compound	theory	remark	result
Fe0.57Si0.17B0.14Ni0.12 glass	r²SCAN	a learned potential made the glass; this method failed its lab check	κL(300 K) 0.86 W/(m K)
amorphous Hf0.53Sc0.47O1.77	r²SCAN+rVV10	a learned potential made the glass	electronic dielectric constant εel 4.31; ε(0) 20.4
amorphous Al0.73La0.16Ti0.11O1.55	r²SCAN+rVV10	a learned potential made the glass; this method failed its lab check; its conductivities tend to be low	Allen-Feldman thermal conductivity at 100 K 0.446 W/(m K); Allen-Feldman thermal conductivity at 150 K 0.690 W/(m K); Allen-Feldman thermal conductivity at 200 K 0.879 W/(m K); Allen-Feldman thermal conductivity at 250 K 1.02 W/(m K); Allen-Feldman thermal conductivity at 400 K 1.25 W/(m K); Allen-Feldman thermal conductivity at 500 K 1.33 W/(m K)
amorphous Hf0.31Zr0.29La0.21Nb0.19O1.99	r²SCAN+rVV10	a learned potential made the glass	site-averaged Hf Born charge 5.00 e; site-averaged La Born charge 4.36 e; site-averaged Nb Born charge 5.54 e; site-averaged O Born charge -2.53 e; site-averaged Zr Born charge 5.20 e
amorphous Hf0.63Si0.37Ox	r²SCAN+rVV10	a learned potential made the glass; this method failed its lab check; its conductivities tend to be low	thermal conductivity at room temperature from Allen-Feldman theory 0.661 W/(m K); 300 K thermal diffusivity 0.295 mm²/s
amorphous Si25Sb7Te68	r²SCAN+rVV10	a learned potential made the glass; its conductivities tend to be high	κ_min (Cahill-Pohl, 300 K) 0.23 W/(m K); Cahill minimum lattice thermal conductivity κ_min at high temperature 0.23 W/(m K); P-wave velocity VP 2.16 km/s; transverse sound velocity 1.18 km/s
amorphous C63Si21N16 at 2.196 g/cm³	r²SCAN+rVV10	a learned potential made the glass	κ_min (Cahill-Pohl, 300 K) 1.5 W/(m K); Cahill minimum lattice thermal conductivity κ_min at high temperature 2.3 W/(m K); P-wave velocity VP 9.79 km/s; transverse sound velocity 5.77 km/s
amorphous Se0.61As0.22Te0.17	r²SCAN+rVV10	a learned potential made the glass	mass per unit volume 4.68 g/cm^3